[r2SCAN] Si2N2O in Cmc21, F on O's site next to interstitial H: metastable transition level above valence band (+2/+1) = 2.30 eV, metastable transition level above valence band (-1/-2) = 3.78 eV
[r²SCAN with HSE06 band edges] MgCu2O4 in I41/a, no. 88, H interstitial (H_i), chemical potentials set by the host's decomposition products: formation energy with Fermi level in mid gap = 0.33 eV
[r²SCAN+U] W2O13P3 in P-1, no. 2, (001)-oriented surface, outermost layer O, subsurface O and WO2: moment within spheres of topmost atoms (W) = 0.32 μB
[DD-RSH-CAM] SrSi7N10 in Pc, N vacancy, site 2a at 0.63 0.13 0.3 (remark: further charges may be stable): transition level above valence band (-1/-2) = 5.23 eV, transition level below conduction band (-1/-2) = 1.10 eV, transition level above valence band (-2/-3) = 5.58 eV, transition level below conduction band (-2/-3) = 0.75 eV